* Cd3S2Se(010) surface (Fdd2, no. 43), film thickness 12.5 Å: HSE06 ionization energy 6.49 eV
* FePt2Ni8 (C2/m), (100) surface, 6.2 Å film: r²SCAN net moment 0.96 μB/atom
* Hf2SnSb3 (P-4m2), neutral Sb vacancy (5-fold site), 24-atom cell: r²SCAN density of states within about 0.4 eV of the Fermi level 0.333 states/eV per atom
* PoSbBr (P3m1, no. 156): r²SCAN+D3(BJ) calculated band gap 0.45 eV